Simulation summary

compound  symmetry  case  theory  remark  result  measured
cubic Cu3BiSe4  P-43m  -  r²SCAN  -  calculated density 6.344 g/cm³; average nearest-neighbor distance 2.446 Å; unit-cell edge length a 5.721 Å; ⟨d⟩ from the Se site to its 3 NNs 2.406 Å  -
rhombohedral WO3  R-3c  -  r²SCAN  -  calculated density 7.324 g/cm³; average nearest-neighbor distance 1.906 Å; unit-cell edge length a 5.254 Å; ⟨d⟩ from the W site to its 6 NNs 1.906 Å  WO3 (monoclinic, P21/c): density 7.2 g/cm³
hexagonal Hf5Al  P-62m  -  r²SCAN  -  calculated density 12.09 g/cm³; average nearest-neighbor distance 3.040 Å; unit-cell edge length a 5.424 Å; c-axis length 4.957 Å; ⟨d⟩ from the Hf site to its 12 NNs 3.104 Å  -
trigonal Hf6AlGaN  P3m1  -  r²SCAN  -  calculated density 11.90 g/cm³; average nearest-neighbor distance 2.401 Å; unit-cell edge length a 6.159 Å; c-axis length 5.021 Å; ⟨d⟩ from the Al site to its 12 NNs 3.070 Å  -
tetragonal Re5FeCo4  P4/mmm  -  PBEsol  doubtful  calculated density 16.35 g/cm³; average nearest-neighbor distance 2.537 Å; unit-cell edge length a 3.089 Å; c-axis length 13.01 Å; average first-shell bond length around the Re site 2.633 Å  -
cubic Ba3SiO  Pm-3m  -  r²SCAN  -  calculated density 4.917 g/cm³; average nearest-neighbor distance 2.902 Å; unit-cell edge length a 5.360 Å; ⟨d⟩ from the Si site to its 12 NNs 3.790 Å  -
Al5N2As2Sb  Cm  -  r²SCAN  -  calculated density 4.114 g/cm³; average nearest-neighbor distance 2.141 Å; unit-cell edge length a 12.17 Å; unit-cell parameter b 3.650 Å; c-axis length 9.180 Å; lattice parameter β (conventional cell) 120.7 °  -
trigonal Ni5PdIn9  P31m  -  r²SCAN  -  calculated density 8.805 g/cm³; average nearest-neighbor distance 2.639 Å; unit-cell edge length a 7.632 Å; c-axis length 5.358 Å; ⟨d⟩ from the Pd site to its 11 NNs 2.813 Å  -
rhombohedral LaCaPS  R-3m  -  PBEsol  -  calculated density 3.824 g/cm³; average nearest-neighbor distance 2.813 Å; unit-cell edge length a 4.733 Å; c-axis length 32.51 Å; ⟨d⟩ from the Ca site to its 4 NNs 2.854 Å  -
rhombohedral P2S2Se  R-3m  -  r²SCAN+D3(BJ)  -  calculated density 3.612 g/cm³; average nearest-neighbor distance 2.439 Å; unit-cell edge length a 3.491 Å; c-axis length 26.79 Å; ⟨d⟩ from the P site to its 3 NNs 2.389 Å  -
trigonal BaMoAsO6  P-31c  -  r²SCAN  -  calculated density 5.130 g/cm³; average nearest-neighbor distance 1.961 Å; unit-cell edge length a 5.165 Å; c-axis length 11.32 Å  -
orthorhombic Ni3Te2  Cmcm  -  r²SCAN  -  calculated density 8.763 g/cm³; average nearest-neighbor distance 2.543 Å; unit-cell edge length a 3.750 Å; unit-cell parameter b 12.32 Å; c-axis length 7.073 Å; average first-shell bond length around the Ni site 2.711 Å  -
monoclinic Co5AuAgIn5  Cm  -  PBEsol  -  calculated density 9.403 g/cm³; average nearest-neighbor distance 2.561 Å; unit-cell edge length a 8.834 Å; unit-cell parameter b 5.350 Å; c-axis length 8.770 Å; lattice parameter β (conventional cell) 90.20 °  -
tetragonal Ni3Al  I4/mmm  -  r²SCAN  -  calculated density 7.666 g/cm³; average nearest-neighbor distance 2.466 Å; unit-cell edge length a 3.630 Å; c-axis length 6.675 Å; ⟨d⟩ from the Al site to its 12 NNs 2.499 Å  Ni3Al (Pm-3m): density 7.5 g/cm³
La2Ir3Pd4  Fmmm  -  r²SCAN  -  calculated density 12.69 g/cm³; average nearest-neighbor distance 2.754 Å; unit-cell edge length a 5.253 Å; unit-cell parameter b 9.313 Å; c-axis length 13.70 Å; ⟨d⟩ from the Ir site to its 8 NNs 2.703 Å  -
orthorhombic La3RuIn  Fmmm  -  r²SCAN  -  calculated density 7.340 g/cm³; average nearest-neighbor distance 2.958 Å; unit-cell edge length a 6.934 Å; unit-cell parameter b 10.11 Å; c-axis length 16.34 Å; average first-shell bond length around the In site 2.804 Å  -
cubic Ru2FeAl  Fm-3m  under biaxial strain of -1.6% in the (110) plane  PBEsol  not the ground state  calculated density 9.425 g/cm³; average nearest-neighbor distance 2.512 Å; minimum distance from Al to its nearest neighbors 2.515 Å; longest Al–X distance (X = first-shell neighbor) 2.557 Å; (110) out-of-plane strain 1.090 %  -
Co7Sn3  C2/m  -  PBEsol  -  calculated density 9.913 g/cm³; average nearest-neighbor distance 2.494 Å; unit-cell edge length a 13.42 Å; unit-cell parameter b 3.838 Å; c-axis length 5.206 Å; lattice parameter β (conventional cell) 106.1 °  -
monoclinic Cs2Ba2STe2  C2/m  -  r²SCAN  -  calculated density 4.271 g/cm³; average nearest-neighbor distance 3.222 Å; unit-cell edge length a 17.21 Å; unit-cell parameter b 5.470 Å; c-axis length 7.618 Å; lattice parameter β (conventional cell) 116.1 °  -
orthorhombic Li2SiSe2S  Cmc21  -  r²SCAN  -  calculated density 2.958 g/cm³; average nearest-neighbor distance 2.313 Å; unit-cell edge length a 12.32 Å; unit-cell parameter b 7.020 Å; c-axis length 6.021 Å; ⟨d⟩ from the Li site to its 4 NNs 2.552 Å  -
tetragonal IrRhGe4  P4/mmm  -  r²SCAN  -  calculated density 9.460 g/cm³; average nearest-neighbor distance 2.553 Å; unit-cell edge length a 4.163 Å; c-axis length 5.933 Å; ⟨d⟩ from the Ge site to its 4 NNs 2.556 Å  -
monoclinic Cd3HfSe2Br6  P21/c  -  PBEsol  -  calculated density 5.275 g/cm³; average nearest-neighbor distance 2.580 Å; unit-cell edge length a 6.838 Å; unit-cell parameter b 7.833 Å; c-axis length 13.55 Å; lattice parameter β (conventional cell) 90.02 °  -
monoclinic HfTiS2Se2  Cm  -  rVV10  -  calculated density 5.466 g/cm³; average nearest-neighbor distance 2.526 Å; unit-cell edge length a 13.49 Å; unit-cell parameter b 3.629 Å; c-axis length 6.279 Å; lattice parameter β (conventional cell) 117.6 °  -
tetragonal Ba2VInAl2S8  P-42m  -  HSE06  -  calculated density 3.277 g/cm³; average nearest-neighbor distance 2.425 Å; unit-cell edge length a 7.843 Å; c-axis length 6.186 Å; ⟨d⟩ from the Ba site to its 8 NNs 3.292 Å  -